DFT results

otherwise Cl-covered Si(001)-2×1, reaction B2H6(g) → BH3* + BH3(g) (dissociative adsorption) at the two atoms of one dimer (bare Si and bare Si), 2.36 nm² cell / r²SCAN+rVV10 / B–Si distance for the bond formed in the reaction, in the product: 2.26 Å